compound	space group	system	functional	remark	result
TiV2Cr	P4/mmm	neutral V-on-Cr antisite, 32-atom cell, from the pure elements	SOGGA11	doubtful: it includes the strain energy of another functional's geometry	formation enthalpy 0.32 eV
Cu2ScO4	I4_1/a, tetragonal	-	HSE06 hybrid DFT	-	maximum spin magnetic moment on a single atom 0.642 μ_B
Sc5YSiSe3S2	Cm, monoclinic	-	r2SCAN meta-GGA	-	density 4.385 g/cm3; mean NN distance 2.654 Å; lattice parameter a 6.645 Å; cell parameter along the b axis 11.51 Å; c lattice constant 6.744 Å; ∠(a, c) of the conventional cell 109.3 deg
GaFe8(110)	I4/mmm, tetragonal	6.0 Å slab	BEEF-vdW	-	magnetization M 2.31 Bohr magnetons per atom
MgCdZn3Te5	R3m	(11-20) surface, 6.6 Å film	HSE06 hybrid DFT	-	calculated VBM–CBM gap 2.49 eV
Ni9TiSb2	P4/mmm, tetragonal	V(Ti)^{×} center, 48 atoms/cell	HSE06 hybrid DFT	doubtful: the average over energy may be far from the value at the Fermi level itself, and can even change the other way	density of states within about 0.4 eV of the Fermi energy 0.390 states/eV per atom
TiRhAs	P-62m	(10-10) surface, 22.3 Å film	r2SCAN meta-GGA	-	mean NN distance 2.501 Å; separation of the film's two opposite outermost atomic planes 21.02 Å; shortest interatomic contact 2.402 Å
MgTi2O5 (magnesium dititanate)	C2/c, monoclinic	vanadium-for-Ti substitution, sublattice concentration 1/12	DFT (PBEsol)	-	substitution energy 2.36 eV